First-principles data

- amorphous In-Zn oxide (In:Zn = 5:1), In atom (bonded to 6 O; 3.99 Å from the defect) at an O vacancy (charge +2; the missing O was bonded to 3 In and 1 Zn; nearest metals Zn at 2.1 Å, In at 2.4 Å, In at 2.5 Å, In at 2.6 Å and In at 3.1 Å): r²SCAN (remark: such values missed their lab check, which had only other elements; a learned potential made the glass) quadrupole coupling C_Q of ¹¹⁵In 233 MHz, field-gradient asymmetry η 0.79
- a-In2O3, In atom (bonded to 5 O; 3.44 Å from the defect) at interstitial H (charge +1; as a hydroxyl; nearest metals In at 2.4 Å, In at 2.6 Å, In at 2.7 Å, In at 2.9 Å and In at 3.0 Å): r²SCAN (remark: such values missed their lab check, which had only other elements; a learned potential made the glass) quadrupole coupling C_Q of ¹¹⁵In 228 MHz, field-gradient asymmetry η 0.54
- amorphous In-Zn-O with In:Zn = 2:1, In atom (bonded to 6 O; 3.79 Å from the defect) at an O vacancy (charge +2; the missing O was bonded to 3 In; nearest metals In at 2.0 Å, In at 2.5 Å, In at 3.4 Å, In at 3.5 Å and In at 3.7 Å): LAK on r²SCAN geometries (remark: such values missed their lab check, which had only other elements; a learned potential made the glass) quadrupole coupling C_Q of ¹¹⁵In -124 MHz
- amorphous In-Ga-O with In:Ga = 2:1, In atom (bonded to 6 O; 3.56 Å from the defect) at an O vacancy holding two H (charge 0; as two H on metals; the missing O was bonded to 2 In and 2 Ga; nearest metals In at 1.9 Å, Ga at 2.1 Å, In at 2.1 Å, Ga at 2.9 Å and Ga at 3.4 Å): HSE06 on r²SCAN geometries (remark: such values missed their lab check, which had only other elements; a learned potential made the glass; includes a lasting rearrangement of the glass) quadrupole coupling C_Q of ¹¹⁵In -220 MHz
- amorphous In-Ga-Zn oxide (In:Ga:Zn = 3:1:1), In atom (bonded to 5 O; 3.74 Å from the defect) at an O vacancy with one H 3.9 Å away (charge -1; as H on metal; the missing O was bonded to 2 In and 1 Zn; the metals nearest to the vacant site are Ga at 1.1 Å, Zn at 1.8 Å, Zn at 2.0 Å, In at 3.3 Å and Zn at 3.4 Å): r²SCAN (remark: such values missed their lab check, which had only other elements; a learned potential made the glass; it may ionize in a larger cell; metals trap two of the electrons, and in HSE06 such forms are almost never as stable as charge +1) quadrupole coupling C_Q of ¹¹⁵In 307 MHz, field-gradient asymmetry η 0.54
- amorphous In-Ga-Zn-O (In:Ga:Zn = 3:2:1), In atom (bonded to 6 O at 2.04 to 2.35 Å) (the lower in coupling of 2 such), defect-free, quenched sample 5: LAK on r²SCAN geometries (remark: such values missed their lab check, which had only other elements; a learned potential made the glass; the sign means little, as η is near 1) quadrupole coupling C_Q of ¹¹⁵In -207 MHz
- amorphous In-Ga-O with In:Ga = 3:1, In atom (bonded to 6 O at 2.13 to 2.33 Å) (the lower in coupling of 2 such), defect-free, quenched sample 6: LAK on r²SCAN geometries (remark: such values missed their lab check, which had only other elements; a learned potential made the glass) quadrupole coupling C_Q of ¹¹⁵In -169 MHz
- amorphous In-Ga oxide (In:Ga = 1:1), In atom (bonded to 4 O; to 5 O without the defect; 2.20 Å from the defect) at an O vacancy holding one H (charge +1; as H on metal; the missing O was bonded to 2 In and 1 Ga; nearest metals Ga at 1.7 Å, In at 2.2 Å, In at 2.3 Å, In at 3.6 Å and In at 3.7 Å): LAK on r²SCAN geometries (remark: such values missed their lab check, which had only other elements; a learned potential made the glass) quadrupole coupling C_Q of ¹¹⁵In 264 MHz